DFT results

a-InGaZnO4 (cooling rate 270 K/ps), In atom (neighbours O at 2.07, 2.08, 2.15 and 2.17 Å; nearest metal Zn at 2.91 Å; 4.4 Å from the defect) at an O vacancy (charge +1; the missing O was bonded to 2 In and 1 Ga; nearest metals In at 2.0 Å, In at 2.1 Å, Ga at 2.3 Å, Ga at 3.5 Å and In at 3.8 Å) | DFT-r2SCAN (remark: a learned potential made the glass; this form is never the stable one in HSE06) | Ns↑ − Ns↓ in the atom's PAW sphere: 0.006 electrons | p-orbital spin population in the atom's PAW sphere: 0.002 electrons | atomic d spin population ρd within the PAW radius: 0.000 electrons